{"compound": "amorphous InGaZnO4 with 6.9 OH per nm²", "system": "band of the Mo-O stretch of O bonded to Mo (the higher in wavenumber of 2 such; one mode per cell) at the reacting site after the step O-H* + O-MoO2Cl* → (O)2MoO2* + HCl (earlier: MoO2Cl2 binds at O-H and loses Cl as HCl), 1.2 nm² cell", "method": "rev-vdW-DF2", "remark": "one small patch, and a learned potential made the glass; the product may have lower forms", "mean length of the stretching bonds [Å]": 1.704}
{"compound": "monoclinic hafnia", "system": "Mg_{Hf}-S_{O} pair, charge -2, on the O site with 3 Hf at 2.04 to 2.14 Å, atom: S with 1 Mg at 2.32 Å, 4 Hf at 2.39 to 3.12 Å and 6 O at 2.74 to 2.94 Å, part of the defect", "method": "HSE06 ΔSCF on r2SCAN geometries", "remark": "such values missed their lab check, which had only other elements", "core-level S 2p binding-energy shift (relative to S on O's site at charge 0) [eV]": -0.82}
{"compound": "SiCl₃F/HfSi(210) adsorption system (Si-terminated surface, crystal axes chosen so that b < c < a)", "method": "r2SCAN+rVV10//rev-vdW-DF2", "remark": "the same calculation in rev-vdW-DF2 missed its lab check on binding energies", "harmonic free energy of adsorption at 10 Pa (200 °C) [eV]": 0.58, "harmonic free energy of adsorption at 10 Pa (300 °C) [eV]": 0.82, "harmonic free energy of adsorption at 10 Pa (400 °C) [eV]": 1.06}
{"compound": "aqueous PAA/HF oxidation of the edge SiHF-Si bond on an H-terminated Si10 cage representing Si(100)", "system": "nonconcerted oxidation, 3 additional explicit H₂O, 1 M preformed etchant complex", "method": "ωB97M-V/SMD//B3LYP-D4", "remark": "this method missed its lab check", "Gibbs energy of the reactant complex relative to the separated reactants (25 °C) [kJ/mol]": 15.5, "Gibbs energy of the intermediate relative to the separated reactants (adduct, 25 °C) [kJ/mol]": 44.8, "Gibbs energy of the second transition state relative to the separated reactants (Si-O forms, Si-Si breaks, O-O breaks and H transfer, 25 °C) [kJ/mol]": 71.7, "Gibbs energy of the product complex relative to the separated reactants (25 °C) [kJ/mol]": -488.9}
{"compound": "Cu(hfac)(cod) adsorbed on Al-terminated θ-CuAl2(001) precovered with 13.7 H per nm²", "system": "1.83 nm² cell, cod: 1,5-cyclooctadiene, hfac: hexafluoroacetylacetonate", "method": "rev-vdW-DF2", "remark": "the surface itself rearranges; the layer rearranges into a higher form than its reference, and a lower one may exist; an adsorbed state may be short-lived; it may split as it lands; may include a further rebuilding of the surface", "longest O-C bond length within the adsorbate [Å]": 1.45, "longest C-F bond length within the adsorbate [Å]": 1.38}
{"compound": "interstitial O near the interface of Al2SiO5 on GaN(0001)", "system": "0.0 Å into the amorphous Al2SiO5 from interface 2, the N face, (000-1), of GaN against Al2SiO5, bonded to 1 Al + 3 Ga at charge +2, bonded to 1 Ga + 2 Si at charge -2", "method": "r²SCAN", "remark": "one site in one model; a metastable level in HSE06; includes a wider rearrangement of the stack; the defect moves or rebonds away from this site; its depth differs with its charge; the same calculation in HSE06 missed its lab check", "transition level above valence band of GaN (+2/+1) [eV]": 2.15}
{"compound": "α-quartz SiO2(10-10) with 7.6 vicinal silanols per nm²", "system": "ordered monolayer of the aminosilane C8H21NSi (O-H* + R-SiMe2(NMe2) → O-SiMe2R* + HNMe2, R = butyl), 2.55 molecules per nm², 2 per cell", "method": "rev-vdW-DF2", "remark": "this kind of calculation missed its lab check; such tilts were far too large", "mean tilt of the tails from the surface normal [degrees]": 20}
{"compound": "bare VN(100) surface", "system": "recoil ejection of V from the surface, V sitting 0.33 Å below the top atom, 5-fold coordinated to substrate N, one run after a 8.125 eV kick straight out along the normal, lateral cell area 0.67 nm², 0 K", "method": "r2SCAN molecular dynamics", "force pulling the V back (at 110.62 fs) [eV/Å]": 0.58, "force pulling the V back (at 141.49 fs) [eV/Å]": 0.42}
{"compound": "m-HfO₂ (1̄11) slab in vacuum (P21/c, 6 cation layers)", "system": "bare slab, 2 Gd_Hf + 1 V_O per 44 Å² cell, Gd in the 2nd cation layer", "method": "r2SCAN+rVV10", "remark": "not checked against measurements; includes a move of the O vacancy to the surface", "mean change on doping in the bond vectors of cation layer 1 (counted from the face near the dopants) [Å]": 0.80, "mean change on doping in the bond vectors of cation layer 2 (counted from the face near the dopants) [Å]": 0.51, "mean change on doping in the bond vectors of cation layer 3 (counted from the face near the dopants) [Å]": 0.23, "mean change on doping in the bond vectors of cation layer 4 (counted from the face near the dopants) [Å]": 0.11, "mean change on doping in the bond vectors of cation layer 5 (counted from the face near the dopants) [Å]": 0.06, "mean change on doping in the bond vectors of cation layer 6 (counted from the face near the dopants) [Å]": 0.04}
{"compound": "gaseous FeCpH(CO)", "system": "name: carbonyl(cyclopentadienyl)hydridoiron", "method": "binary-encounter-Bethe (BEB) theory on G0W0 levels//ωB97X-D3(BJ)", "remark": "not checked against measurements", "peak total electron-impact ionization cross section [Å²]": 19.0, "electron energy at the peak of the ionization cross section [eV]": 82}
{"compound": "non-crystalline In-Zn oxide of metal composition In:Zn = 1:3", "system": "O atom (bonded to 2 In and 2 Zn; 3.88 Å from the defect) at an O vacancy (charge +2; the missing O was bonded to 1 In and 3 Zn; nearest metals Zn at 2.1 Å, Zn at 2.1 Å, In at 2.5 Å, Zn at 2.8 Å and In at 3.3 Å)", "method": "LAK on r2SCAN geometries", "remark": "such values missed their lab check; a learned potential made the glass", "quadrupole coupling C_Q of ¹⁷O [MHz]": 0.79}
{"compound": "interstitial H in amorphous In2O3 (in cells of 150 atoms)", "system": "model 3 (150 atoms/cell), Fermi level at EC, reservoir ½H₂", "method": "HSE06", "remark": "a learned potential made the glass; the activation energy is too high, to judge by measurements on In-Ga-Zn oxides", "lowest formation energy plus long-range migration barrier (charge +1) [eV]": -0.39}
{"compound": "the reaction SiH2Cl* → SiHCl* + H* on Si/Ti-terminated C54-TiSi2(131) (axes a < b < c)", "method": "optB88-vdW//rev-vdW-DF2", "remark": "the same calculation in rev-vdW-DF2 missed its lab check", "activation barrier from the adsorbed reactant [eV]": 0.38}
{"compound": "bulk NiF2", "space_group": "P42/mnm", "system": "etch reaction NiF2(s) + 2 PMe3(g) → NiF2(PMe3)2(g)", "method": "HSE06-D3(BJ)//r2SCAN+rVV10", "remark": "only r2SCAN+rVV10 has a lab check's verdict", "overall reaction energy per atom removed [eV]": 0.55}
{"compound": "a free-standing (100) film of 6 cation layers cut from polar orthorhombic (Pca21) ZrO2", "system": "polar axis c, 1×2 cell, bare, doped with 2 Sc for Zr and 1 O vacancy per 51 Å² cell, dopants in the outermost cation layer", "method": "r2SCAN on r2SCAN+rVV10 geometries", "remark": "the same calculation in r2SCAN+rVV10 missed its lab check; the doped film is only metastable; includes a rearrangement of a face with the dopants in the middle", "segregation energy from the film's middle (negative if favorable) [eV per Sc]": -0.497}
{"compound": "hafnium silicate (HfSiO₄)", "space_group": "I4₁/amd", "system": "substitutional vanadium impurity at the Hf site, charge -1, spin 1, about Cs symmetry, nucleus: V with 7 O at 2.01 to 2.28 Å, part of the defect and with the most spin", "method": "HSE06", "net spin on the atom (in its Voronoi cell) [electrons]": 1.898, "net s spin on the atom (in its PAW sphere) [electrons]": 0.010, "net p spin on the atom (in its PAW sphere) [electrons]": 0.012, "net d spin on the atom (in its PAW sphere) [electrons]": 1.853}